DFT results

Q: What does ωB97M-V/SMD//B3LYP-D4 give for the fourth transition state in the aqueous cleavage of the Si-H bond of Si(NH2)3-H (a cluster model of hydrogen-rich nitride or polysilazane) by water (3 further explicit waters, in pure water, associative path; at this point: H transfer)?
A: The IAO atomic charge at the Si centre is 1.77 e and the leaving-hydrogen IAO charge is -0.46 e.

Q: What does r2SCAN with a full core hole give for an O atom (neighbours Zn at 1.88 Å (which has 3 O), Zn at 1.89 Å (4 O), Zn at 2.08 Å (4 O), In at 2.17 Å (5 O)) in low-density a-InGaZnO₄ (ρ = 5.24 g/cm³) (quenched structure 1, no defects, broadening of 1 eV, energy axis shifted so the ZnO peak matches experiment) (remark: not checked against measurements; a learned potential made the glass)?
A: The O K-edge XANES peak height (absolute cross section, peak 1 of 2) is 1.29 Mb and the O K-edge XANES peak height (absolute cross section, 2nd of 2 peaks) is 0.90 Mb.

Task: estimate the HISS result for a vacant Hf site (Vac_{Hf}) in polar orthorhombic HfO₂ in Pca2₁ (net magnetization 0 μB (q = -2), 1 μB (q = -3), metastable geometry for q = -2) (remark: a lower electronic state was found; one charge is never the lowest (negative U); such values missed their lab check).
Answer: E(q = -2, Req of q = -3) − E(q = -2, Req of q = -2) 3.02 eV and E(q = -3, Req of q = -2) − E(q = -3, Req of q = -3) 5.18 eV

Task: estimate the hybrid DFT (HSE06) result for C15 ScIr2 in Fd-3m (r2SCAN structure) (remark: the lattice has imaginary phonons at 295 K in one or more functionals).
Answer: ballistic-limit conductance per cross-sectional area, current crossing the (001) plane 0.389 ×10¹⁵ S/m², ballistic-limit conductance per cross-sectional area, current crossing the (110) plane 0.371 ×10¹⁵ S/m² and ballistic-limit conductance per cross-sectional area, current crossing the (111) plane 0.370 ×10¹⁵ S/m²

Task: estimate the B2GP-PLYP-D3(BJ)//ωB97X-D3(BJ) result for gaseous NiO(OH) (name: hydroxooxonickel) (remark: the doublet is spin-contaminated, so the true gap may differ much).
Answer: Eel(doublet) − Eel(quartet) 0.15 eV

Q: What does ωB97M-V without VV10//ωB97X-D3(BJ) give for gaseous Si(CF3)3 (name: tris(trifluoromethyl)silicon)?
A: The electric dipole moment is 1.72 D.

Task: estimate the r2SCAN+rVV10 result for initially unpassivated copper (110) surface with iodine adsorbed to an areal density of 11.2 atoms/nm² (surface area of 0.72 nm² per cell) (remark: a rebuilt layer, which a real surface needn't reach).
Answer: average Bader charge on added I atoms coordinated to 3 Cu -0.27 e and average I-Cu distance for added I with 3 bonded Cu neighbors 2.649 Å

Task: estimate the ωB97M(2)//PBE0-D3(BJ) result for the gas-phase reaction SiCl3(NH2) → SiCl3 + NH2 (remark: not checked against measurements).
Answer: bond dissociation energy at 298 K (as an enthalpy) 465.3 kJ/mol